{"compound": "tetragonal Ge2MoO6", "space_group": "#136", "method": "r2SCAN+U", "density [g/cm³]": 6.19, "energy above competing phases [meV/atom]": 34}
{"compound": "Ga7TcSi7O24(PO4)", "space_group": "P1", "method": "DFT-r2SCAN", "density [g/cm³]": 4.25, "energy above competing phases [meV/atom]": 108, "cohesive energy [eV/atom]": 5.64}
{"compound": "rhombohedral InNdBa3O6", "space_group": "#167", "method": "DFT-HSE06", "density [g/cm³]": 6.62, "energy above competing phases [meV/atom]": -21}
{"compound": "orthorhombic AlY3O6", "space_group": "#36", "method": "r2SCAN+rVV10", "density [g/cm³]": 5.00, "energy above competing phases [meV/atom]": 21, "cohesive energy [eV/atom]": 7.18}
{"compound": "tetragonal SnCu3", "space_group": "#129", "observed": "SnCu3 (orthorhombic Cu3Ti type, Pmmn): density 8.9 g/cm³", "method": "DFT-r2SCAN", "density [g/cm³]": 8.26, "cohesive energy [eV/atom]": 3.62, "states at Fermi level [per eV per atom]": 0.379}
{"compound": "orthorhombic Mo3Ga2O12", "space_group": "#60", "method": "DFT-r2SCAN", "density [g/cm³]": 3.79, "energy above competing phases [meV/atom]": -5, "cohesive energy [eV/atom]": 5.41}
{"compound": "trigonal Ta6InC3Se6", "space_group": "#162", "method": "DFT-r2SCAN", "density [g/cm³]": 8.93, "energy above competing phases [meV/atom]": 33, "cohesive energy [eV/atom]": 6.33, "states at Fermi level [per eV per atom]": 0.33}
{"compound": "orthorhombic MgTl2Te2", "space_group": "#72", "method": "r2SCAN+rVV10", "density [g/cm³]": 6.65, "energy above competing phases [meV/atom]": 49, "cohesive energy [eV/atom]": 2.87}